DFT results

Calculations on Zr4InSiC2 (P-6m2) with r2SCAN meta-GGA yield a free-carrier plasma energy without interband screening of 3.67 eV, an unscreened plasma energy (minimum over polarisation directions) of 2.72 eV, an energy of the lowest plasmon mode of 16.43 eV, a solar-weighted absorptance of an optically thick sample of 47 %, a luminous transmittance of a 10 nm thick film of 28 % and a hyperbolic bandwidth of 0.00 eV.
Calculations on SnCu₂AgF₈ (#12) with r2SCAN meta-GGA yield a d ln μ/d ln V of the magnetic moment μ of -0.01 and a bulk modulus of elasticity of 41.8 GPa.
With HSE06 hybrid DFT, we obtain for Ta3TeI3Br4 (P3m1) a computed E_g^dir of 1.44 eV, a computed band gap with SOC of 1.35 eV and a computed lowest direct energy gap with spin–orbit effects of 1.37 eV.
Calculations on C₁₅H₆F₄Hg₂N₂O (#4) with r2SCAN+rVV10 yield an energy above hull (E_hull) of 440 meV atom⁻¹, a cohesive energy of 5.06 eV/atom, a calculated density of 3.16 g/cm3 and a formation energy with SOC of -0.158 eV/atom.
Calculations on SrMg6Zn3 (P21/m) with r2SCAN meta-GGA yield a ħω_p of 4.12 eV, a root mean square (RMS) electron velocity on the Fermi surface of 6.05 ×10⁵ m/s, an electrical resistivity times electron MFP of 18.8 ×10⁻¹⁶ Ω m², a smallest intraband plasma frequency of 3.53 eV, an ω_p,max of 5.00 eV and a product of bulk resistivity and mean free path (ρ_0λ) along the optimal axis of 13.6 ×10⁻¹⁶ Ω m².
Calculations on TmNa₃Br₆ (#5) with r2SCAN+rVV10 yield a hole mass 6° off the ab-plane normal of 1.2 m0, a m* of holes at 6° from the a-axis of 4.5 m0 and a hole effective mass along the b axis of 6.3 m0.
With r2SCAN meta-GGA, we obtain for Fe₂GdGeP (#107) a density of states at the Fermi energy of 0.36 per eV per atom.
With r2SCAN shifted to the HSE06 gap, we obtain for LiPaAsN (P4/nmm) a computed optical absorption onset relative to E_g of 0.26 eV, a photon energy at which the direct absorption coefficient reaches 10 μm⁻¹ of 1.50 eV, a direct-transition absorption coefficient α(589 nm) of 42 per μm and an ideal solar cell efficiency for a 0.5 μm thick absorber with direct absorption only of 10.9 %.